DFT results

With PBEsol, we obtain for a neutral S antisite on the Pb site (SPb) in CdPbSSe (space group R3m) (28-atom cell, chemical potentials of the pure elements) a formation energy of 2.05 eV.

Calculations on a 2D sheet of PbBrI (space group R3m) (3 layers thick) with vdW-DF-cx (remark: doubtful) yield an electron affinity of 3.93 eV.

With LDA, we obtain for BaSrTi2O6 (space group Fm-3m) (remark: doubtful) a hole mass (harmonic mean over directions) of 1.098 m_e.

When TiC (Fm-3m) is measured, the formation enthalpy is -184.5 kJ/mol (298 K). With r2SCAN, we obtain for rock-salt TiC (space group Fm-3m) (remark: doubtful: it includes the strain energy of another functional's geometry) a formation energy of -1.02 eV/atom.

Experiment gives Zr3N4 (cubic (c-Zr3N4), I-43d) a density of 7.15 g/cm³. With PBEsol, we obtain for Zr3N4 (space group Fd-3m) a density of 5.836 g/cm³, a mean distance to the nearest neighbour of 2.124 Å, a lattice constant a of 9.088 Å and a mean distance from Zr to its 4 nearest neighbours of 2.166 Å.

Calculations on a neutral vacant As site (VAs) in B$_5$N$_2$P$_2$As (space group Cm) (40-atom cell, chemical potentials of the pure elements) with r2SCAN (remark: doubtful: it includes the strain energy of another functional's geometry) yield a formation energy of 2.96 eV.

With PBE, we obtain for the (11-20) surface of Cd3HgSeTe3 (space group R3m) (9.1 Å film) an electron affinity of 3.78 eV.

With PBEsol, we obtain for the Zr$_3$C$_2$N(10-10) surface (space group P-31m) (film 9.7 angstroms in thickness) a surface energy of 2.93 J/m2.

With PBE+D3, we obtain for Cd$_3$HgZn$_2$Te$_6$ (space group P1) (remark: doubtful: it includes the strain energy of another functional's geometry) an energy of mixing from Cd2ZnTe3 and Hg2ZnTe3 in the Cc structure of 1.074 meV/atom.

With LDA, we obtain for a sheet of InSbTe3 (space group R3m) (2 layers) (remark: doubtful) an electron affinity of 5.12 eV.

With PET-OMat-S (machine-learned potential), we obtain for PdNiAl$_3$ (space group P3m1) a formation energy of -0.68 eV/atom.

Calculations on a Te substitutional on S (TeS) (site 2 of 2) in Mg$_3$S$_2$Se (space group P3m1) (1 of 8 replaced) with LAK (remark: doubtful: it includes the strain energy of another functional's geometry) yield a substitution energy of 1.83 eV.

Calculations on a 2D sheet of W$_2$Mo$_3$S$_3$Se$_7$ (space group Cm) (2 layers thick) with r2SCANh (remark: doubtful) yield an electron affinity of 3.99 eV.

Calculations on the Pt$_3$Au(001) surface (space group C2/c) (film 9.1 angstroms in thickness) with PBEsol yield a surface energy of 1.61 J/m2.

With AM05, we obtain for a neutral vacant O site (VO) (site 3 of 4) in CdInAlO$_4$ (space group R3m) (28-atom cell, chemical potentials of the pure elements) (remark: doubtful: it includes the strain energy of another functional's geometry) a formation energy of 5.62 eV.

With PBEsol, we obtain for Mg$_4$Se$_3$Te (space group Cm) a volume of 27.8 Å³/atom.

Calculations on Na$_2$NiAlF$_7$ weberite with PBEsol yield a volume of 11.8 Å³/atom.

Calculations on In4AlSbAs4 (space group P1) with PBE yield an energy of mixing from In4AlSb5 and In4AlAs5 in the I-4 structure of 8.981 meV/atom.

With r2SCAN, we obtain for a 2D sheet of Bi$_6$Sb$_2$Se$_7$S$_5$ (remark: doubtful) an electron affinity of 5.01 eV.

Calculations on a Pd substitutional on Ru (PdRu) in RuB$_2$ (space group Pmmn) (1 of 16 replaced) with optB88-vdW (remark: doubtful: it includes the strain energy of another functional's geometry) yield a substitution energy of 2.25 eV.

With r2SCAN, we obtain for the GaAlP$_2$(11-20) surface (space group P3m1) (film 7.8 angstroms in thickness) an electron affinity of 3.87 eV.

With PBE, we obtain for Cs$_2$Pb$_2$I$_5$Br (space group I4/mmm) (remark: doubtful: the cell and its end members may not have kept one structure) an energy of mixing from CsPbBr3 and CsPbI3 in the Pm-3m structure of 2.523 meV/atom.

With PBE, we obtain for a film with its surfaces parallel to the (001) planes of PtCu$_4$ (~13 Å thick ({110} of the parent cubic lattice), outermost Cu replaced by Ni) a mean distance to the nearest neighbour of 2.515 Å, a height between the outermost atoms of 11.61 Å and a distance from a replaced site to the nearest atom of the rest of the film of 2.492 Å.

With revPBE, we obtain for W substituting for Sn in HfSnO4 (space group Cmmm) (under +1.6% of biaxial strain in the (100) plane ({110} on the underlying tetragonal axes), 1 in 4) (remark: doubtful: it includes the strain energy of another functional's geometry) a substitution energy of -0.01 eV.

Calculations on a neutral vacant Ge site (VGe) (site 6 of 8) in SnSi$_3$Ge$_4$ (space group Cm) (48-atom cell, chemical potentials of the pure elements) with PET-OMat-S (machine-learned potential) yield a formation energy of 2.55 eV.

Calculations on BaPbSSe (space group R3m) with PBE (remark: without LO-TO splitting) yield a highest zone-center phonon of 188 cm-1.

Calculations on the B1 MgS(110) surface (film 3.7 angstroms in thickness) with PBEsol+D3(BJ) yield a theoretical smallest direct gap of 2.289 eV.

With PBEsol, we obtain for a Si substitutional on Al (SiAl) in K$_2$AlF$_5$ (space group P4/mmm) (1 of 4 replaced) (remark: doubtful) a net spin moment of the cell of 0.103 μB and a largest spin moment on one atom of 0.002 μB.

Calculations on Ba$_2$SrPbTi$_4$O$_{12}$ (space group Cm) with PBEsol+U (remark: doubtful) yield an electron effective mass of 0.65 m_e.

With PBE, we obtain for the IrCuAl$_4$(100) surface (space group I422) (film 12.2 angstroms in thickness) a density of states within about 0.2 eV of the Fermi level of 0.407 states/eV per atom.

With PBE, we obtain for a neutral Co-on-Ni antisite in Co2NiSi6 (space group Immm) (36-atom cell) a mean outward shift of the defect site's first shell of neighbours of -0.025 Å and a largest shift of a host atom of 0.029 Å.

Calculations on the ReTe$_2$(001) surface (space group Pa-3) (film 6.5 angstroms in thickness) with PBE yield a surface energy of 0.18 J/m2.